formula & space group & system & method & remark & result \\
\hline
TiMoSb$_{3}$ & P$\bar{4}$c2, No. 116 & gap: HSE06 & an index that was given by hand & with an index that was given by hand & mask's difference in best focus between two pitches 7.9 nm; thickness for an optical density of 3 at 193 nm 39 nm; contrast of the mask's dense lines 92.8 %; film's refractive index n at 193 nm 1.80; film's extinction coefficient k at 193 nm 2.70 \\
KTaSb$_{2}$O$_{6}$ & Pa$\bar{3}$, No. 205 & gap: HSE06 & Meep, on r2SCAN with the gap of HSE06 & - & mask's difference in best focus between two pitches 8.5 nm; contrast of the mask's dense lines 99.9 % \\
Ba$_{2}$OSe & Pmmn, No. 59 & gap: HSE06 & Meep, on r2SCAN+rVV10 with the gap of HSE06 & - & mask's difference in best focus between two pitches 8.8 nm; contrast of the mask's dense lines 99.9 % \\
TiWRe2 & Fm-3m & gap: HSE06 & an index that was given by hand & with an index that was given by hand & mask's difference in best focus between two pitches 6.5 nm; thickness for an optical density of 3 at 193 nm 29 nm; contrast of the mask's dense lines 92.2 %; film's refractive index n at 193 nm 2.40; film's extinction coefficient k at 193 nm 3.43 \\